Compound	Symmetry	Case	Functional	Near-Fermi-level density of states (DOS, window half-width ≈ 0.2 eV) [states/eV per atom]	Strain energy per atom [meV atom⁻¹]	Uniaxial stress (tension positive) [GPa]
Sc3Cu2Zn	P4/mmm	+0.5% [110] uniaxial strain	rMS-RPBEl	0.662	0.060	0.545